Ti2PtAuAl2 [P-6m2] by r2SCAN -> main component Vzz of the EFG tensor at Au 22.8 ×10²¹ V/m², quadrupole asymmetry parameter for gold 0.00, absolute value of the nuclear quadrupole coupling constant of gold 301 MHz, highest-frequency Au NQR line 151 MHz
BaIrAs [P213, #198] by r2SCAN+rVV10 -> main component Vzz of the EFG tensor at Ir 29.1 ×10²¹ V/m², quadrupole asymmetry parameter for iridium 0.00
Mg8AuZn2 [C2/m, #12] by r2SCAN -> main component Vzz of the EFG tensor at Au -8.06 ×10²¹ V/m², quadrupole asymmetry parameter for gold 0.63, absolute value of the nuclear quadrupole coupling constant of gold 107 MHz, highest-frequency Au NQR line 56.7 MHz
Cs5Au4At [I4/m, #87] by r2SCAN -> main component Vzz of the EFG tensor at Au 0.74 ×10²¹ V/m², quadrupole asymmetry parameter for gold 0.42, absolute value of the nuclear quadrupole coupling constant of gold 9.85 MHz, highest-frequency Au NQR line 5.07 MHz
Ba6AuAs [P-31c, #163] by r2SCAN -> main component Vzz of the EFG tensor at Au -1.88 ×10²¹ V/m², quadrupole asymmetry parameter for gold 0.00
Sc3IrIn3Sn2 [P-62m] by r2SCAN -> main component Vzz of the EFG tensor at Ir 4.52 ×10²¹ V/m², quadrupole asymmetry parameter for iridium 0.00
Ni2RhPt [P4/mmm, #123] by r2SCAN -> main component Vzz of the EFG tensor at Pt 8.92 ×10²¹ V/m², quadrupole asymmetry parameter for platinum 0.00
BaPt2Ga [P63/mmc, #194] by r2SCAN -> main component Vzz of the EFG tensor at Pt 23.0 ×10²¹ V/m², quadrupole asymmetry parameter for platinum 0.00
Ba6AgP2 [P-31m, #162] by r2SCAN+rVV10 -> main component Vzz of the EFG tensor at P 0.38 ×10²¹ V/m², quadrupole asymmetry parameter for phosphorus 0.00
PbLuAuS3 [Cmcm, #63] by r2SCAN -> main component Vzz of the EFG tensor at Au -49.2 ×10²¹ V/m², quadrupole asymmetry parameter for gold 0.02, absolute value of the nuclear quadrupole coupling constant of gold 651 MHz, highest-frequency Au NQR line 326 MHz
W2RhIr [Pmm2, #25] by r2SCAN -> main component Vzz of the EFG tensor at Ir -6.00 ×10²¹ V/m², quadrupole asymmetry parameter for iridium 0.24, absolute value of the nuclear quadrupole coupling constant of iridium 118 MHz, highest-frequency Ir NQR line 59.7 MHz
Rb2HgI2F2 [I4/mmm, #139] by r2SCAN+rVV10 -> main component Vzz of the EFG tensor at Hg -22.4 ×10²¹ V/m², quadrupole asymmetry parameter for mercury 0.00
HfPdPt [I4mm, #107] by r2SCAN -> main component Vzz of the EFG tensor at Pt -26.4 ×10²¹ V/m², quadrupole asymmetry parameter for platinum 0.00
TiIrCu [Cmcm] by r2SCAN -> main component Vzz of the EFG tensor at Ir -13.9 ×10²¹ V/m², quadrupole asymmetry parameter for iridium 0.37
Mg3Pt4Sn [I4/mmm] by r2SCAN -> main component Vzz of the EFG tensor at Pt 12.4 ×10²¹ V/m², quadrupole asymmetry parameter for platinum 0.46
Pd8AuBi2 [C2/m, #12] by r2SCAN -> main component Vzz of the EFG tensor at Au -4.66 ×10²¹ V/m², quadrupole asymmetry parameter for gold 0.36, absolute value of the nuclear quadrupole coupling constant of gold 61.7 MHz, highest-frequency Au NQR line 31.5 MHz
Ba4AlGe3 [Pmm2] by r2SCAN -> main component Vzz of the EFG tensor at Al 1.41 ×10²¹ V/m², quadrupole asymmetry parameter for aluminum 0.74, absolute value of the nuclear quadrupole coupling constant of aluminum 4.99 MHz, highest-frequency Al NQR line 1.38 MHz
Hf2ZrNiPt2Al3 [Amm2] by r2SCAN -> main component Vzz of the EFG tensor at Pt 33.8 ×10²¹ V/m², quadrupole asymmetry parameter for platinum 0.04
Y4Au2Zn [R-3m, #166] by r2SCAN -> main component Vzz of the EFG tensor at Au -0.54 ×10²¹ V/m², quadrupole asymmetry parameter for gold 0.00, absolute value of the nuclear quadrupole coupling constant of gold 7.18 MHz, highest-frequency Au NQR line 3.59 MHz
LaY4 [I4/m, #87] by r2SCAN -> main component Vzz of the EFG tensor at La 1.52 ×10²¹ V/m², quadrupole asymmetry parameter for lanthanum 0.96, absolute value of the nuclear quadrupole coupling constant of lanthanum 7.59 MHz, highest-frequency La NQR line 1.47 MHz, main component Vzz of the EFG tensor at Y -2.78 ×10²¹ V/m², quadrupole asymmetry parameter for yttrium 0.75
PtCuAu [I4mm] by r2SCAN -> main component Vzz of the EFG tensor at Pt 3.24 ×10²¹ V/m², quadrupole asymmetry parameter for platinum 0.00
Zr6IrGa2 [P-62m, #189] by r2SCAN -> main component Vzz of the EFG tensor at Ir 46.6 ×10²¹ V/m², quadrupole asymmetry parameter for iridium 0.00, absolute value of the nuclear quadrupole coupling constant of iridium 919 MHz, highest-frequency Ir NQR line 459 MHz
CrRh6Ir2 [C2/m, #12] by r2SCAN -> main component Vzz of the EFG tensor at Ir 4.13 ×10²¹ V/m², quadrupole asymmetry parameter for iridium 0.02
Ba3ZrIr2O9 [P63/mmc, #194] by r2SCAN -> main component Vzz of the EFG tensor at Ir 42.0 ×10²¹ V/m², quadrupole asymmetry parameter for iridium 0.00, absolute value of the nuclear quadrupole coupling constant of iridium 828 MHz, highest-frequency Ir NQR line 414 MHz
IrAt3 [C2/m, #12] by r2SCAN+rVV10 -> main component Vzz of the EFG tensor at Ir 3.75 ×10²¹ V/m², quadrupole asymmetry parameter for iridium 0.08, absolute value of the nuclear quadrupole coupling constant of iridium 74.0 MHz, highest-frequency Ir NQR line 37.0 MHz
MgNi2Ir [Cmmm, #65] by r2SCAN -> main component Vzz of the EFG tensor at Ir 1.32 ×10²¹ V/m², quadrupole asymmetry parameter for iridium 0.71, absolute value of the nuclear quadrupole coupling constant of iridium 26.0 MHz, highest-frequency Ir NQR line 14.1 MHz
Y3PdPt2Sn3 [P-62m] by r2SCAN -> main component Vzz of the EFG tensor at Pt 27.0 ×10²¹ V/m², quadrupole asymmetry parameter for platinum 0.00
Hf3NiIr2GaAl2 [Amm2, #38] by r2SCAN -> main component Vzz of the EFG tensor at Ir 44.4 ×10²¹ V/m², quadrupole asymmetry parameter for iridium 0.22
Au2ZrGa [I4/mmm] by r2SCAN -> main component Vzz of the EFG tensor at Au -1.27 ×10²¹ V/m², quadrupole asymmetry parameter for gold 0.00, absolute value of the nuclear quadrupole coupling constant of gold 16.8 MHz, highest-frequency Au NQR line 8.41 MHz
Ba2PtBi6 [P-3m1, #164] by r2SCAN+rVV10 -> main component Vzz of the EFG tensor at Pt -5.92 ×10²¹ V/m², quadrupole asymmetry parameter for platinum 0.00
La2Au2Sn [Immm, #71] by r2SCAN -> main component Vzz of the EFG tensor at Au 22.2 ×10²¹ V/m², quadrupole asymmetry parameter for gold 0.18
ε-AuSn2 by r2SCAN -> main component Vzz of the EFG tensor at Au 13.8 ×10²¹ V/m², quadrupole asymmetry parameter for gold 0.32, absolute value of the nuclear quadrupole coupling constant of gold 183 MHz, highest-frequency Au NQR line 93.2 MHz